## AsYZr (100) (space group P4/nmm, no. 129), 6.1 Å thick film
AM05 results
density of states within about 0.2 eV of the Fermi energy: 1.211 states/eV per atom

## monoclinic C5V6 (110) (space group C2/m, no. 12), 4.2 Å thick film
DFT (PBEsol) results
density of states within about 0.2 eV of the Fermi energy: 0.905 states/eV per atom

## Ag4Au (10-11) (space group R-3m, no. 166), 7.4 Å thick film
vdW-DF-C09 results
density of states within about 0.2 eV of the Fermi energy: 0.267 states/eV per atom

## TaRh4Al5 (space group P4/mmm), (110) surface, 8.3 Å film
DFT (PBEsol) results
density of states within about 0.2 eV of the Fermi energy: 0.476 states/eV per atom

## Au2PtY (100) (space group I4/mmm, no. 139), 8.1 Å thick film
DFT (PBEsol) results
density of states within about 0.2 eV of the Fermi energy: 0.535 states/eV per atom

## Ir2Si (space group Fm-3m, no. 225)
DFT (PBEsol) results
density of states within about 0.2 eV of the Fermi energy: 0.831 states/eV per atom
mean Fermi speed: 6.438 10⁵ m/s
G_VRH: 72.73 GPa
Hill-averaged Young's modulus: 200.6 GPa
C11: 473.8 GPa
C12: 177.9 GPa

## CaCuP2 (space group Cmcm), (001) surface, 12.8 Å film
TM results
remark: doubtful: the cells may differ in a second way, such as a distortion that only some of them made, so their differences needn't come from the stated change
density of states within about 0.2 eV of the Fermi energy: 0.193 states/eV per atom

## CN2Zr6 (10-10) (space group P-31m, no. 162), 9.8 Å thick film
DFT (r2SCAN) results
density of states within about 0.2 eV of the Fermi energy: 0.892 states/eV per atom

## palladium tetrafluoride (space group Cmce, no. 64), two-dimensional (2D) nanosheet, 2-layer slab
rVV10 results
density of states within about 0.2 eV of the Fermi energy: 0.737 states/eV per atom

## CuSc3 (space group Immm, no. 71)
rVV10 results
density of states within about 0.2 eV of the Fermi energy: 1.250 states/eV per atom
mean Fermi speed: 2.016 10⁵ m/s

## ε-FeSi-type nickel monosilicide (001), 4.5 Å thick film
optPBE-vdW results
remark: doubtful
density of states within about 0.2 eV of the Fermi energy: 0.492 states/eV per atom

## Ir2Si2Sr (space group I4/mmm, no. 139)
BLYP results
density of states within about 0.2 eV of the Fermi energy: 0.263 states/eV per atom

## L12 trinickel aluminide (311), 6.4 Å thick film
HSEsol results
density of states within about 0.2 eV of the Fermi energy: 0.271 states/eV per atom
degree of spin polarisation around EF: 26.91 %
largest local spin magnetic moment μ_spin: 0.874 Bohr magnetons

## Al3NiSc3Si2 (10-10) (space group P-62m, no. 189), 11.3 Å thick film
hybrid DFT (HSE06) results
density of states within about 0.2 eV of the Fermi energy: 0.212 states/eV per atom

## IrCoAl2 (space group P4/mmm), (110) surface, 6.2 Å film
hybrid DFT (HSE06) results
density of states within about 0.2 eV of the Fermi energy: 0.273 states/eV per atom
degree of spin polarisation around EF: 13.13 %
largest local spin magnetic moment μ_spin: 1.750 Bohr magnetons

## NiRu3 (11-20) (space group P-6m2, no. 187), 8.0 Å thick film
DFT (r2SCAN) results
density of states within about 0.2 eV of the Fermi energy: 1.349 states/eV per atom

## LaPdSi (space group I41md, no. 109)
DFT (LDA) results
density of states within about 0.2 eV of the Fermi energy: 0.625 states/eV per atom

## Si2TiZr2 (100) (space group P4/mbm, no. 127), 13.6 Å thick film
hybrid DFT (HSE06) results
density of states within about 0.2 eV of the Fermi energy: 0.653 states/eV per atom

## Mg6NSi2 (111) (space group Fm-3m, no. 225), 4.9 Å thick film
r²SCAN+rVV10 results
remark: doubtful
density of states within about 0.2 eV of the Fermi energy: 0.390 states/eV per atom

## As2CuLu (100) (space group P4/nmm, no. 129), 9.5 Å thick film
HSE03 results
density of states within about 0.2 eV of the Fermi energy: 0.285 states/eV per atom

## Sc4ZrZn (space group P4/mmm)
vdW-DF-C09 results
density of states within about 0.2 eV of the Fermi energy: 1.315 states/eV per atom

## C2TaZr (100) (space group P4/nmm, no. 129), 6.4 Å thick film
DFT (r2SCAN) results
remark: doubtful
density of states within about 0.2 eV of the Fermi energy: 0.493 states/eV per atom

## MgNiSi (100) (space group P4/nmm, no. 129), 7.7 Å thick film
DFT (r2SCAN) results
density of states within about 0.2 eV of the Fermi energy: 0.432 states/eV per atom

## Cu2SiSe4 (space group I-42m), (101) surface, 14.2 Å film
vdW-DF3-opt1 results
density of states within about 0.2 eV of the Fermi energy: 0.732 states/eV per atom

## TaW3 (010) (space group Immm, no. 71), 4.5 Å thick film
WC results
density of states within about 0.2 eV of the Fermi energy: 1.201 states/eV per atom

## MnCo5Ga4 (space group P4/mmm), (110) surface, 8.0 Å film
DFT (PBEsol) results
density of states within about 0.2 eV of the Fermi energy: 0.934 states/eV per atom
degree of spin polarisation around EF: 23.17 %
largest local spin magnetic moment μ_spin: 3.217 Bohr magnetons

## CaGa4 (010) (space group C2/m, no. 12), 12.1 Å thick film
r²SCAN+SOC results
density of states within about 0.2 eV of the Fermi energy: 0.315 states/eV per atom

## Sr2MgZn (space group P4/mmm), (110) surface, 11.0 Å film
rMS-RPBEl results
remark: doubtful
density of states within about 0.2 eV of the Fermi energy: 0.972 states/eV per atom

## GeHf, (001) surface slab, thickness ≈ 10 Å
WC results
density of states within about 0.2 eV of the Fermi energy: 0.330 states/eV per atom

## Hf2OZr (110) (space group Pnna, no. 52), 9.4 Å thick film
DFT (r2SCAN) results
density of states within about 0.2 eV of the Fermi energy: 0.777 states/eV per atom

## Pd4Ag (space group R-3m), (10-11) surface, 9.5 Å film
DFT (PBEsol) results
density of states within about 0.2 eV of the Fermi energy: 1.708 states/eV per atom

## YbNi4P2 (space group P42/mnm), (001) surface, 8.8 Å film
r²SCAN+rVV10 results
density of states within about 0.2 eV of the Fermi energy: 1.096 states/eV per atom